First-principles data

[r2SCAN meta-GGA] orthorhombic YLuGe2 in Pbcm, superlattice period 2 + 2: mean distance from Lu to its 7 nearest neighbours = 2.969 Å